Calculated properties

At the r²SCAN level, MgN2Ti in I-42d, #122 shows an atomic volume of 12.5 A^3/atom. At the r2SCAN+U level, CdMnO2 in I-42d, #122 shows a theoretical density of 5.62 g/cm^3 and an E_compound − E_competing phases of 57 meV atom⁻¹. At the r2SCAN+rVV10 level, I2O6Pb in P21, #4 shows a ΔE_f of -0.63 eV atom⁻¹. As measured, I2O6Pb (phase not stated) has a formation enthalpy of -505 kJ/mol (298.15 K). At the HSE level, Ga2MgTe4 in P-42m, #111 shows a calculated VBM–CBM gap of 1.48 eV.